DFT results

crystal, system, theory, remark, result
reaction Ru(CH2CHCHCH2)(PhEt)* → Ru(CH2CHCHCH)(PhEt)* + H* on Ru(0001) precovered with 0.6 PhEt per nm², "1.59 nm² cell, PhEt: ethylbenzene", optB88-vdW//rev-vdW-DF2, the same calculation in rev-vdW-DF2 missed its lab check on clean surfaces' barriers, activation barrier from the adsorbed reactant 0.43 eV; energy of the transition state relative to the gas-phase reactant -2.32 eV
MoOF* → MoF* + O* on Mo(110) with 6.2 × 10¹⁴ O atoms/cm² present beforehand, A = 1.12 nm², rev-vdW-DF2, "this method missed its lab check on clean surfaces' barriers; the layer rearranges into a higher form than its reference, and a lower one may exist", "activation barrier from the adsorbed reactant 0.69 eV; energy of the transition state less that on the clean surface, both relative to the gas 0.83 eV"
CH3CH* → CH2CH* + H* on Ir(211), -, optB88-vdW//rev-vdW-DF2, the same calculation in rev-vdW-DF2 missed its lab check, activation barrier from the adsorbed reactant 0.34 eV
surface decomposition of SiClI2* to SiI2* + Cl* on the Si termination of TiSi2(111) in the C54 phase, -, r2SCAN+rVV10//rev-vdW-DF2, the same calculation in rev-vdW-DF2 missed its lab check, activation barrier from the adsorbed reactant 0.27 eV
the reaction Rh(cod)* → Rh(cyclo[CCH2CH2CHCHCH2CH2CH])* + H* on Rh(211), "cod: 1,5-cyclooctadiene", rev-vdW-DF2, this method missed its lab check, activation barrier from the adsorbed reactant 0.23 eV
reaction Mo((CH3)3CNH)(NH3)* → Mo((CH3)3CNH2)(NH2)* on Mo/N-terminated β-Mo2N(001), -, r2SCAN+rVV10//rev-vdW-DF2, the same calculation in rev-vdW-DF2 missed its lab check; the program warned about an electronic state; further bonds break past the saddle, activation barrier from the adsorbed reactant 1.07 eV
dissociation of adsorbed SiClOH into adsorbed OH and SiCl on Si-terminated hexagonal MoSi2(10-11), -, rev-vdW-DF2, this method missed its lab check, activation barrier from the adsorbed reactant 0.24 eV